At the r2SCAN level, Si (space group Fd3̄m, #227) (one-dimensional strain normal to (100), laterally clamped) shows a true axial stress σ_t under 36% tensile strain of 29.3 GPa.
According to RPBE, Al (space group Fm-3m) (under a constant hydrostatic tension of 2 GPa, in tension along [100], other stresses relaxed, stress and strain counted from the hydrostatic state) has a true axial stress σ_t under 15% tensile strain of 6.80 GPa and a true axial stress σ_t under 17.5% tensile strain of 7.51 GPa.
At the PBEsol level, AlN (space group P6₃mc, #186) (wurtzite phase, tensile loading in the [21̄1̄0] direction under 4 GPa constant confining pressure, remaining stresses relaxed, stress and strain measured from the hydrostatically compressed state) shows a true axial stress σ_t under 1% tensile strain of 3.12 GPa, a true axial stress σ_t under 2.5% tensile strain of 7.49 GPa, a true axial stress σ_t under 5% tensile strain of 14.0 GPa, a true axial stress σ_t under 7.5% tensile strain of 19.6 GPa, a true axial stress σ_t under 10% tensile strain of 24.4 GPa and a true axial stress σ_t under 12.5% tensile strain of 28.1 GPa.
At the RPBE level, Ga₂O₃ (space group C2/m, #12) (β-Ga2O3 structure, b < c < a, β = 104°, uniaxial tensile stress along [001]) shows a true axial stress σ_t under 1% tensile strain of 2.03 GPa, a true axial stress σ_t under 2.5% tensile strain of 4.99 GPa, a true axial stress σ_t under 5% tensile strain of 9.47 GPa, a true axial stress σ_t under 7.5% tensile strain of 13.5 GPa, a true axial stress σ_t under 8.8% tensile strain of 15.1 GPa and a true axial stress σ_t under 10% tensile strain of 16.6 GPa.